Computed values

optB88-vdW predicts that ordered V₂Se₀.₂₅S₀.₇₅ (I4mm, tetragonal) (remark: doubtful: it includes the strain energy of another functional's geometry) has a formation energy referenced to the P4/nmm phases of V₂S and V₂Se of -0.454 meV atom⁻¹.